{"compound": "cubic CaS(100)/cubic Si(100) stack, fit 3", "method": "r²SCAN+rVV10", "shortest nearest-neighbor distance across the interface [Å]": 2.33, "dipole-induced potential shift at the interface [eV]": -1.93}